At the r²SCAN level, cubic Laves phase TaBe₂ shows a shear modulus of 134 GPa and a Young's modulus of 321 GPa.
At the r2SCAN+D4 level, TaMoS4 [Pm] shows a shear modulus of 36 GPa and a Young's modulus of 87 GPa.
At the r²SCAN level, MnNi₉Ga₂ [No. 123] shows a shear modulus of 91 GPa and a Young's modulus of 237 GPa.
According to r²SCAN, Pd₃Cu₃Ga₂ [No. 47] has a shear modulus of 59 GPa and a Young's modulus of 157 GPa.